DFT results

YCu4Ga (Cmmm) by r²SCAN+D3(BJ)-ATM → DOS within ~0.4 eV of EF 0.454 states/eV per atom
hexagonal tantalum diboride, Se on the B site (Se_B), substituted fraction x = 1/16 by MS2 → DOS within ~0.4 eV of EF 0.357 states/eV per atom
MgRh4Zn2Ge (P4/mmm), neutral Ge vacancy (V_Ge), periodic cell with 32 atoms by HSE06 → DOS within ~0.4 eV of EF 0.327 states/eV per atom
CaPd2GaGe (P4/nmm), neutral Ga interstitial, 30-atom cell by BEEF-vdW → DOS within ~0.4 eV of EF 0.482 states/eV per atom
La3Ni8Sn (Cm), neutral Ni vacancy (V_Ni) (site 1 of 4), periodic cell with 36 atoms by HSE06 → DOS within ~0.4 eV of EF 0.468 states/eV per atom
rhombohedral molybdenum diboride, Ga on the Mo site (Ga_Mo), substituted fraction x = 1/8 by BEEF-vdW → DOS within ~0.4 eV of EF 0.252 states/eV per atom
Ca2Mg3Ag (P63/mmc) by HSE06 → DOS within ~0.4 eV of EF 0.522 states/eV per atom
Zr6IrSn2 (P-62m), As on the Sn site (As_Sn), substituted fraction x = 1/6 by N12 → DOS within ~0.4 eV of EF 0.976 states/eV per atom
1T-niobium diselenide, vanadium on the Nb site, substituted fraction x = 1/9 by HSE06+D3(BJ) → DOS within ~0.4 eV of EF 0.334 states/eV per atom, spin polarization near EF -3.76 %, largest atomic spin magnetic moment 2.087 Bohr magnetons
MgScGa (P31m), Sn on the Ga site (Sn_Ga) (next to 6 Mg and 3 Sc), substituted fraction x = 1/9 by HSE12s → DOS within ~0.4 eV of EF 0.394 states/eV per atom
ordered Ta2.5Nb0.5Rh (P-4m2), neutral Rh vacancy (V_Rh), periodic cell with 32 atoms by PBEsol → DOS within ~0.4 eV of EF 0.800 states/eV per atom
B2 RuAl (Pm-3m), Cd substituting for Ru, 1 in 16 by r²SCAN+rVV10 → DOS within ~0.4 eV of EF 0.637 states/eV per atom
NbRh5Si (P4/mmm), neutral N in an interstitial position (N_i), periodic cell with 28 atoms by v2-sregTM → DOS within ~0.4 eV of EF 0.679 states/eV per atom
Pt2ZnGa2 (P-3m1), Ag on the Zn site (Ag_Zn), substituted fraction x = 1/6 by MS-B86bl → DOS within ~0.4 eV of EF 0.317 states/eV per atom
Ba2AuTe2F2 (P-4m2), neutral F vacancy (V_F) (site 2 of 2), periodic cell with 28 atoms by r2SCAN → DOS within ~0.4 eV of EF 0.411 states/eV per atom
SrAl3Si (I4mm) by HSE06 → DOS within ~0.4 eV of EF 0.329 states/eV per atom
Nb4AuSiC2 (P-6m2) by r2SCAN → DOS within ~0.4 eV of EF 0.465 states/eV per atom
BaSrPdAg3Ga4 (I212121) by r²SCAN+SOC → DOS within ~0.4 eV of EF 0.505 states/eV per atom
CaPd4Ge2 (P42/mnm), Au on the Pd site (Au_Pd), substituted fraction x = 1/16 by r2SCAN → DOS within ~0.4 eV of EF 0.439 states/eV per atom
MgY3Rh8 (Cm), neutral Rh-on-Y antisite (next to 3 Mg, 12 Rh and 1 Y), 36-atom cell by r²SCAN+SOC → DOS within ~0.4 eV of EF 0.836 states/eV per atom
Ge6Si3C (I-4m2), N on the C site (N_C), substituted fraction x = 1/5 by LDA → DOS within ~0.4 eV of EF 0.101 states/eV per atom
LaAg2Al2 (I4/mmm), Pb substituting for Ag, 1 in 10 by AM05 → DOS within ~0.4 eV of EF 0.541 states/eV per atom
Mg8Ag2In (Imm2), Ga on the In site (Ga_In), substituted fraction x = 1/4 by PBEsol → DOS within ~0.4 eV of EF 0.328 states/eV per atom
ordered Mg0.5Zn2.5Pd (C2/m) by r2SCAN (remark: doubtful) → DOS within ~0.4 eV of EF 0.269 states/eV per atom